First-principles data

Task: estimate the HSE06 result for the (10-10) Ti5Ru surface (P6_3/mmc, no. 194) (d_slab = 4.7 Å).
Answer: work function 3.9 eV

Q: What does r2SCAN give for the (001) Zr2MoSi6 surface (C222, no. 21) (d_slab = 20.0 Å)?
A: The work function is 3.3 eV.

Task: estimate the optB88-vdW result for the (100) ordered Zr0.75Ti0.25N surface (I4/mmm, no. 139) (d_slab = 4.5 Å).
Answer: work function 2.2 eV

Q: What does r2SCAN+D3(BJ) give for a two-dimensional structure of ordered ZrSe0.5Te1.5 (P-3m1, no. 164) (3 ML)?
A: The work function is 5.1 eV.

Task: estimate the r2SCAN result for the (110) WMnFeAl surface (F-43m, no. 216) (d_slab = 8.2 Å) (remark: doubtful).
Answer: work function 4.7 eV

Task: estimate the r2SCAN+rVV10 result for the (010) Ti3V2C5 surface (C2/m, no. 12) (d_slab = 8.4 Å).
Answer: work function 4.2 eV

Task: estimate the HSE06 result for the (11-20) Zr2Se surface (P6_3/mmc, no. 194) (d_slab = 6.9 Å).
Answer: work function 3.5 eV

Q: What does SCAN+rVV10 give for the (110) surface of Zr2NbAu (P4/mmm) (4.8 Å film)?
A: The work function is 4.1 eV.

Q: What does HSE06 give for a (001) thin film of Sc2NiAl4Si2 (approximately 9 Å thick, indexed in the ordered unit cell, with Hf on the outermost Sc sites)?
A: The work function is 3.5 eV.

Task: estimate the r2SCAN result for the (100) surface of SrRh2Sn2 (P4/nmm) (9.0 Å film).
Answer: work function 3.8 eV

Q: What does r2SCAN+SOC give for the (100) Mg2PtPd3 surface (Cmmm, no. 65) (d_slab = 6.0 Å)?
A: The work function is 4.5 eV.

Q: What does r2SCAN+SOC give for the (010) surface of CaAg2ZnF8 (C2/m) (10.3 Å film)?
A: The work function is 7.3 eV.